Simulation summary

With GGA-PBEsol, we obtain for infinite-layer SrCuO2 [P4/mmm] (+3.6% uniaxial strain along [110]) a total EPC strength λ of 0.167 and a conduction-electron mean free path at 300 K of 16.35 nm.

With PET-OMat-S (machine-learned potential), we obtain for Pd$_2$In$_4$LiSr [#71] a frequency of the lowest Γ-point optical mode (negative values denote imaginary frequencies) of 70.45 cm^-1.

Calculations on ZnSr$_2$O$_2$Br$_2$ [#12] (biaxial ε$_∥$ = -1%, (100) plane) with r2SCAN+D3(BJ)-ATM yield a computed electronic band gap of 4.30 eV.

Calculations on CuSi [#71] (pressure: 10 GPa) with GGA-PBEsol (remark: without LO-TO splitting) yield a top zone-centre optical mode of 480 cm^-1.

Calculations on BaAuNaTeSe [#3] ([010] axis strained uniaxially by -2.4%) with r2SCAN+D3(BJ) yield a one-third of the trace of the high-frequency dielectric tensor of 5.404 and a long-wavelength index of refraction (isotropic average) of 2.325.

Calculations on AlBP$_2$ [#156] (pressure: 10 GPa) with r²SCAN yield a lattice parameter a of 3.404 angstrom, a cell parameter along the c axis of 5.877 angstrom, a calculated density of 2.808 g/cc, an average nearest-neighbor distance ⟨d$_{NN}$⟩ of 2.041 angstrom, a minimum first-shell distance around Al of 2.216 angstrom and a longest center-to-vertex distance in the Al coordination polyhedron of 2.312 angstrom.

Calculations on AlBSb$_2$ [#31] with revTPSS yield an average volume per atom of 23.2 Å³/atom.

With GGA-PBEsol, we obtain for Cd6S5Se [P31m] a C$_{13}$ of 43.73 GPa, a C$_{33}$ of 92.60 GPa, a C$_{44}$ of 14.64 GPa, a Poisson's ratio (Hill) of 0.370, a polycrystalline longitudinal sound velocity of 4.048 km/s and a transverse wave speed c$_T$ in a polycrystalline solid of 1.836 km/s.

Calculations on Ta$_3$ZrO$_6$ [#148] with SevenNet-0 (machine-learned potential) yield a K$_0$ of 113 GPa.

With vdW-DF2, we obtain for MgGeSbAsO$_8$ [#8] an electron effective mass m* of 0.31 m_0.

With GGA-PBEsol, we obtain for AlCuRh$_2$ [#225] a computed electronic band gap of 0.00 eV.

Calculations on ordered Ba$_{0.75}$Sr$_{0.25}$ [#225] with MS2 yield an average volume per atom of 61.5 Å³/atom.

Calculations on AlNb$_2$HfC$_4$ [#47] with HSE (remark: doubtful: it includes the strain energy of another functional's geometry) yield a formation energy per atom of -0.50 eV per atom.

With GLLB-SC, we obtain for BeAl2Te3Se [P1] (+1.5% uniaxial strain along [100]) a computed minimum direct band gap of 2.989 eV.

Calculations on SiGe [P4322] (+1.2% uniaxial strain along [001]) with WC yield a strain-induced change in total energy of 1.058 meV atom⁻¹ and an axial stress under uniaxial loading (tensile positive) of 1.298 GPa.

Calculations on Au$_5$Ta [#12] (pressure: 9 GPa) with EAM (force field) (remark: doubtful: it relaxed to a cell whose proportions differ from the given one's by over 8%) yield an average volume per atom of 16.5 Å³/atom.